When Nb3AgO8 (space group C2/c) is calculated with HSE06 hybrid DFT, the average Ag-site bond length (6 nearest neighbors) is 2.482 Å.